First-principles data

Formula & Symmetry & Method & Result \\
\hline
Ru2Zr13 & #2 & r2SCAN meta-GGA & g(EF) 1.01 per eV per atom \\
Ca3In & #194 & r2SCAN meta-GGA & mean Bader basin volume V_Bader of Ca 19.3 Å³; mean Bader basin volume V_Bader of In 64.7 Å³ \\
NiP2PdSr & #119 & r2SCAN meta-GGA & interband contribution to ε2 at 0.5 eV 27; interband contribution to ε2 at 0.75 eV 19; interband contribution to ε2 at 1 eV 15; interband contribution to ε2 at 1.25 eV 12; interband contribution to ε2 at 1.5 eV 11; interband contribution to ε2 at 2 eV 10 \\
Ba2GeS5 & #8 & r2SCAN+rVV10 & electron occupation of the 5p subshell per barium atom 6.0; barycentre of the filled part of the Ba 5p band referenced to the valence band edge Ev -12.65 eV; electron occupation of the 4s subshell per germanium atom 1.2; barycentre of the filled part of the Ge 4s band referenced to the valence band edge Ev -10.19 eV; electron occupation of the 4p subshell per germanium atom 2.3; electron occupation of the 3p subshell per sulfur atom 4.8 \\